Simulation summary

Calculations on an Ga3≡N• dangling bond near the SiO2/polar GaN interfaces (0.9 Å into the GaN from interface 2, the N face, (000-1), of GaN against SiO2, total charge +1, reaction: N-H + H on an anion → bare N + H2) with HISS (remark: one path at one site in one model; more than one step, with one saddle converged; a lower spin state wasn't relaxed; not checked against measurements) yield a saddle-point energy referenced to the lone neutral dangling bond, a free H2 molecule and a hole at the GaN VBM of 0.34 eV.